fragmentation SiI3CH3(a) → CH3(a) + SiI3(a) on (210)-oriented HfSi with silicon termination (axis convention b < c < a) | harmonic transition-state theory on optB88-vdW//rev-vdW-DF2 (remark: the same calculation in rev-vdW-DF2 missed its lab check on barriers; an adsorbate has partly split; it probably has a faster way to split; only an estimate, as no saddle converged) | lg(k_fwd/s⁻¹) at 200 °C 6.6 | lg(k_fwd/s⁻¹) at 300 °C 7.9 | lg(k_fwd/s⁻¹) at 400 °C 8.7 | 300 °C reverse rate constant per site at unit coverages, log10(k/s⁻¹) 8.7
OH* on Br-precovered Mo(321), 7.2 Br nm⁻², cell cross-section 1.11 nm^2 | rev-vdW-DF2 (remark: this method missed its lab check on clean surfaces) | energy of formation from H2O(g) and H2(g) -1.19 eV | adsorption energy difference from the bare surface (positive if weaker) 0.62 eV
amorphous GeSe2, reaction Ge-Se + NH3 → Ge-NH2 + H-Se of one molecule with one Ge-Se bond, at one 2.4 Å bond picked as typical, with the attacked Ge bonded to 4 Se, and the leaving Se to 2 Ge at an angle of 101° to the bond | r2SCAN on r2SCAN+rVV10 geometries (remark: the same calculation in r2SCAN+rVV10 missed its lab check on reaction energies; a learned potential made the glass) | overall reaction energy from the free gas molecule and guest-free glass to the product (negative if downhill) 1.15 eV
θ-TaN(0001) terminated by a full layer of NH at the sites of the next N layer, reaction N-TaCl4* + H → N-TaCl3* + HCl (ligand's removal by a hydrogen atom; following N-H* + TaCl5 → N-TaCl4* + HCl; the grafted Ta is bonded to one N of the surface), periodic surface cell, 0.89 nm² | rev-vdW-DF2//r2SCAN+rVV10 (remark: not checked against measurements; its electronic state is in doubt; other bonds change too) | reaction energy from separated reactants to separated products -2.59 eV